transition-state theory on HSE06-D3(BJ)//r2SCAN+rVV10 predicts that H2 adsorbed on Cu2O(100) with 5.6 bridging OH per nm² (a model of copper's native oxide), carrying the product of RuCp2 → C10H9Ru* + H* (by C-H scission, and then H2O leaves to the gas, taking the surface's OH with it) (1.43 nm² surface unit cell) (remark: not checked against measurements; the precursor's own reaction is doubtful) has an Arrhenius E_des for intact molecular desorption at 250 °C of 0.04 eV, a log10 of the first-order rate constant for molecular desorption in s⁻¹ at 150 °C of 12.1, a log10 of the first-order rate constant for molecular desorption in s⁻¹ at 250 °C of 12.2, a log10 of the first-order rate constant for molecular desorption in s⁻¹ at 350 °C of 12.2 and a log10 of the first-order rate constant for molecular desorption in s⁻¹ at 450 °C of 12.3. transition-state theory on rev-vdW-DF2//r2SCAN+rVV10 predicts that pentakis(dimethylamido)tantalum adsorbed on methylated amorphous SiO2 (a model of SiOCH), with 2.8 Si-CH3 and 1.4 OH per nm² (1.45 nm² cell) (remark: not checked against measurements; one patch of a glass that a learned potential made; the slab may have a lower form) has an Arrhenius E_des for intact molecular desorption at 250 °C of 0.76 eV, a log10 of the first-order rate constant for molecular desorption in s⁻¹ at 150 °C of 10.6 and a log10 of the first-order rate constant for molecular desorption in s⁻¹ at 250 °C of 12.3. transition-state theory on optB88-vdW//r2SCAN+rVV10 predicts that tetrakis(dimethylamido)hafnium adsorbed on a full inhibitor layer of dichlorodimethylsilane (bound by SiMe2Cl2 + H* → SiC2H6Cl* + HCl; 2.6 per nm²), less one molecule per cell, on a-Si3N4 with 4.3 NH2/nm² and 4.3 NH/nm² (1.16 nm² surface unit cell) (remark: not checked against measurements; one patch of a glass that a learned potential made; the slab has a lower form; with estimated vibrations) has an Arrhenius E_des for intact molecular desorption at 250 °C of 1.02 eV, a log10 of the first-order rate constant for molecular desorption in s⁻¹ at 150 °C of 6.9, a log10 of the first-order rate constant for molecular desorption in s⁻¹ at 250 °C of 9.3 and a log10 of the first-order rate constant for molecular desorption in s⁻¹ at 350 °C of 10.8. transition-state theory on optB88-vdW//r2SCAN+rVV10 predicts that acetic acid adsorbed on OH-terminated a-MoO3 (4.1 OH/nm²) as a model for molybdenum native oxide (1.46 nm² surface unit cell) (remark: not checked against measurements; one patch of a glass that a learned potential made) has an Arrhenius E_des for intact molecular desorption at 250 °C of 1.05 eV, a log10 of the first-order rate constant for molecular desorption in s⁻¹ at 150 °C of 5.0, a log10 of the first-order rate constant for molecular desorption in s⁻¹ at 250 °C of 7.4, a log10 of the first-order rate constant for molecular desorption in s⁻¹ at 350 °C of 9.0 and a log10 of the first-order rate constant for molecular desorption in s⁻¹ at 450 °C of 10.2.